Calculated properties

crystal  symmetry  system  functional  clamped-ion permittivity ε∞ used for AMSET transport calculations
Ag2CdSnTe4  I-4, No. 82  temperature: 300, bands: hse06, carriers: holes, doping: 19  perturbation theory (r²SCAN)  11.3
PbMoO4  I41/amd  temperature: 900, bands: hse06, carriers: electrons, doping: 19  perturbation theory (r²SCAN)  4.1
TlSe-type TlInS2  I4/mcm  temperature: 600, bands: hse06, carriers: holes, doping: 19  perturbation theory (r²SCAN)  7.1
CdZn2Sb3  P2_1/c, No. 14  temperature: 600, bands: hse06, carriers: holes, doping: 19  perturbation theory (r²SCAN)  20.6
GeSi2  R-3, No. 148  temperature: 600, bands: hse06, carriers: electrons, doping: 21  perturbation theory (r²SCAN)  17.9
PdAu2Si2Se6  Pbam, No. 55  temperature: 900, bands: hse06, carriers: holes, doping: 19  perturbation theory (r²SCAN)  7.0
half-Heusler LuNiSb  -  -  perturbation theory (r²SCAN)  16.8
HgZnSe2  I-42d, No. 122  -  perturbation theory (r²SCAN)  9.1
LiBiSe2  R-3m, No. 166  temperature: 300, bands: hse06, carriers: holes, doping: 19  perturbation theory (r²SCAN)  10.6
Zn2Sn2As3P  C2, No. 5  -  perturbation theory (r²SCAN)  12.6
ZrSn2Se4  Pbam, No. 55  -  perturbation theory (r²SCAN)  9.9
Au3Ge5P6  I-43m, No. 217  temperature: 900, bands: hse06, carriers: electrons, doping: 19  perturbation theory (r²SCAN)  20.6
TlCu2TaTe4  C2, No. 5  temperature: 600, bands: hse06, carriers: holes, doping: 19  perturbation theory (r²SCAN)  8.9
TlAlO3  P6_3/mmc, No. 194  temperature: 300, bands: hse06, carriers: electrons, doping: 19  perturbation theory (r²SCAN)  4.6
Te8S  C2, No. 5  temperature: 900, bands: hse06, carriers: electrons, doping: 19  perturbation theory (r²SCAN)  25.8
cubic antiperovskite K3OI  -  temperature: 900, bands: hse06, carriers: holes, doping: 19  perturbation theory (r²SCAN)  3.0